Calculated properties

When PdAu4Cu3Sn4 in C2/m (-2.4% uniaxial strain along [001]) is calculated with r²SCAN+SOC, the density of states within about 0.4 eV of the Fermi energy is 0.318 states/eV per atom. When BaSr2Pb3O9 in #164 is calculated with GGA-PBEsol (remark: doubtful), the density of states within about 0.4 eV of the Fermi energy is 0.118 states/eV per atom. When ordered Si1.5Ge0.5C in #36 (under 8 GPa) is calculated with GFN1-xTB (tight binding), the density of states within about 0.4 eV of the Fermi energy is 0.200 states/eV per atom. We ran SCAN on VW2MoSi8 in #10 and found that its density of states within about 0.4 eV of the Fermi energy is 0.239 states/eV per atom. When MoRuN2 in #164 is calculated with r²SCAN (remark: doubtful: the cells may differ in a second way, such as a distortion that only some of them made, so their differences needn't come from the stated change), the density of states within about 0.4 eV of the Fermi energy is 0.722 states/eV per atom. We ran r²SCAN on Ir2RuCuAl8 in #65 and found that its density of states within about 0.4 eV of the Fermi energy is 0.390 states/eV per atom. When FeGa4 in #229 is calculated with GGA-PBEsol (remark: doubtful), the density of states within about 0.4 eV of the Fermi energy is 0.751 states/eV per atom, the shear modulus (VRH average) is 57.08 GPa, the VRH Young's modulus is 145.7 GPa, the c11 is 180.8 GPa, the c12 is 72.28 GPa and the c44 is 59.05 GPa. When Ba2CdSnH8 in #99 is calculated with r²SCAN+D3(BJ), the density of states within about 0.4 eV of the Fermi energy is 0.063 states/eV per atom. We ran r²SCAN on Zn3Cd3STe5 in #47 (remark: doubtful) and found that its density of states within about 0.4 eV of the Fermi energy is 0.248 states/eV per atom. We ran r²SCAN on MnFe2Pt2Ni7 in Pmm2 and found that its density of states within about 0.4 eV of the Fermi energy is 0.546 states/eV per atom, its spin polarisation in the vicinity of the Fermi level is -36.99 % and its largest local spin magnetic moment μ_spin is 3.837 μB. When NbW2MoS8 in Pmm2 (on the lattice of NbW2MoSe8) is calculated with GGA-PBEsol, the density of states within about 0.4 eV of the Fermi energy is 0.220 states/eV per atom. When MoGeSi in #11 is calculated with GGA-PBE, the density of states within about 0.4 eV of the Fermi energy is 0.132 states/eV per atom. When ordered SnS0.5Se1.5 in #164 is calculated with optB88-vdW (remark: doubtful), the density of states within about 0.4 eV of the Fermi energy is 0.464 states/eV per atom. We ran GGA-PBEsol on Sr10Ge3Si3 in F222 (+3% biaxial strain in the (100) plane, other dimensions held) (remark: doubtful) and found that its density of states within about 0.4 eV of the Fermi energy is 0.476 states/eV per atom. Experimentally, unstrained Mn3O4 (hausmannite, I41/amd) has an ordered moment of 3.17 μB (for Mn, 29 K, octahedral B' site). When hausmannite (Mn3O4) (under biaxial strain of +2% in the (100) plane) is calculated with GGA-PBEsol (remark: not the ground state), the density of states within about 0.4 eV of the Fermi energy is 0.232 states/eV per atom, the spin polarisation in the vicinity of the Fermi level is 53.61 %, the largest local spin magnetic moment μ_spin is 3.815 μB and the mean in-plane stress σ∥ (positive = tensile) is 4.501 GPa. We ran GGA-PBEsol on MnFe2Ni9 in #123 (under biaxial strain of +2.25% in the (001) plane) and found that its density of states within about 0.4 eV of the Fermi energy is 0.858 states/eV per atom, its spin polarisation in the vicinity of the Fermi level is -36.12 %, its largest local spin magnetic moment μ_spin is 3.271 μB, its energy difference ΔE with respect to the unstrained lattice is 8.369 meV atom⁻¹ and its mean in-plane stress σ∥ (positive = tensile) is 5.356 GPa. When Hf2NbTi3C6 in #12 (under biaxial strain of -3.6% in the (001) plane) is calculated with SCAN, the density of states within about 0.4 eV of the Fermi energy is 0.187 states/eV per atom. We ran GGA-PBEsol on Hf4Co7Ge6 in #229 (under biaxial strain of -1.2% in the (110) plane) (remark: doubtful: the average over energy may be far from the value at the Fermi level itself, and can even change the other way) and found that its density of states within about 0.4 eV of the Fermi energy is 0.439 states/eV per atom. We ran GGA-PBE on MgCr4O8 in #216 (under biaxial strain of -0.5% in the (001) plane) and found that its density of states within about 0.4 eV of the Fermi energy is 0.510 states/eV per atom, its spin polarisation in the vicinity of the Fermi level is 99.92 %, its largest local spin magnetic moment μ_spin is 2.082 μB, its energy difference ΔE with respect to the unstrained lattice is 0.366 meV atom⁻¹ and its mean in-plane stress σ∥ (positive = tensile) is -0.934 GPa. We ran DFT-LDA on CoPdSi4 in #166 and found that its density of states within about 0.4 eV of the Fermi energy is 0.243 states/eV per atom. We ran r²SCAN on Os2B3C in Pmn21 (at 8 GPa) and found that its density of states within about 0.4 eV of the Fermi energy is 0.334 states/eV per atom. When Pb3CdSn2S6 in Cmmm (+1.5% biaxial strain in the (100) plane) is calculated with GGA-PBEsol (remark: doubtful: the average over energy may be far from the value at the Fermi level itself, and can even change the other way), the density of states within about 0.4 eV of the Fermi energy is 0.055 states/eV per atom. When ZrNb2V3N6 in #156 (+2% axial strain along [0001] at fixed cross-section) is calculated with RPBE, the density of states within about 0.4 eV of the Fermi energy is 0.422 states/eV per atom, the energy difference ΔE with respect to the unstrained lattice is 7.036 meV atom⁻¹ and the longitudinal stress in uniaxial tension (+) or compression (−) is 11.31 GPa. When half-Heusler HoPtBi is calculated with WC (remark: doubtful: the average over energy may be far from the value at the Fermi level itself, and can even change the other way), the density of states within about 0.4 eV of the Fermi energy is 3.416 states/eV per atom. When Fe3PdPt3Ni5 in Pmmm is calculated with GGA-PBEsol, the density of states within about 0.4 eV of the Fermi energy is 0.950 states/eV per atom, the spin polarisation in the vicinity of the Fermi level is -50.11 % and the largest local spin magnetic moment μ_spin is 3.064 μB. We ran GGA-PBEsol on ordered PtGe0.25Si0.75 in #31 (biaxially strained by +3.6% in the (010) plane, cell otherwise fixed) and found that its density of states within about 0.4 eV of the Fermi energy is 0.281 states/eV per atom, its energy difference ΔE with respect to the unstrained lattice is 44.53 meV atom⁻¹ and its mean in-plane stress σ∥ (positive = tensile) is 11.74 GPa. We ran r²SCAN on Nb2MoN3 in #187 (-3% uniaxial strain parallel to [1-100]) and found that its density of states within about 0.4 eV of the Fermi energy is 0.344 states/eV per atom, its energy difference ΔE with respect to the unstrained lattice is 16.19 meV atom⁻¹ and its longitudinal stress in uniaxial tension (+) or compression (−) is -16.41 GPa. We ran r²SCAN on Nb2WHfO8 in #12 and found that its density of states within about 0.4 eV of the Fermi energy is 0.495 states/eV per atom. We ran DFT-LDA on C14 TiZn2 and found that its density of states within about 0.4 eV of the Fermi energy is 0.913 states/eV per atom, its spin polarisation in the vicinity of the Fermi level is -10.64 % and its largest local spin magnetic moment μ_spin is 0.765 μB. We ran GGA-PBE on CoFe3 in C2/m and found that its density of states within about 0.4 eV of the Fermi energy is 1.589 states/eV per atom and its largest local spin magnetic moment μ_spin is 1.607 μB. When Hf2ZrNbO8 in #25 (biaxially strained by +2% in the (001) plane, cell otherwise fixed) is calculated with GGA-PBEsol (remark: doubtful: the average over energy may be far from the value at the Fermi level itself, and can even change the other way), the density of states within about 0.4 eV of the Fermi energy is 0.249 states/eV per atom. When RuRhCo2Al4 in #25 (+1.5% uniaxial strain parallel to [001]) is calculated with WC, the density of states within about 0.4 eV of the Fermi energy is 0.406 states/eV per atom.